AgCuLa2Si2 (#187) was studied in DFT (r2SCAN), where its CIELAB lightness L* equals 71, its colour parameter a* equals 4, its CIELAB b* equals 4 and its colour coordinate C* (CIELAB) equals 6.
In2Pd3Sc (#164) was studied in DFT (r2SCAN), where its E_f equals -0.8 eV per atom.
Within DFT (r2SCAN), GaV6Sb (#200) is found to have a net magnetic moment μ of 0.2 μ_B/atom.
WAgBa2O6 (#12) was studied in DFT (r2SCAN), where its E_above_hull equals 42 meV/atom, its cohesive energy equals 5.55 eV per atom, its mass per unit volume equals 7.52 g/cm³ and its energy of formation including the spin-orbit interaction equals -2.354 eV per atom.
Fe4ZnF12 (#12) was studied in r2SCAN+U, where its Fe–F nearest-neighbor distance equals 1.91 Å and its Zn–F nearest-neighbor distance equals 2.03 Å.
Within r2SCAN+rVV10, Na3Tm2BiSe6 (C2/m) is found to have a hole effective mass mh* at 7° from [100] of 0.81 mₑ, a hole effective mass along the b axis of 1.0 mₑ and a hole effective mass at 7° from the c* axis of 6.5 mₑ.
IrPtCa2O6 (#12) was studied in DFT (r2SCAN), where its net magnetic moment μ equals 0.0 μ_B/atom.
Within r2SCAN + spin-orbit coupling, CdGaAlTeS3 (P1) is found to have a valence-band spin splitting of 33 meV, a SOC-induced conduction-band spin splitting of 0.00 meV and a k-linear conduction-band spin-splitting coefficient of 0.18 eV Å.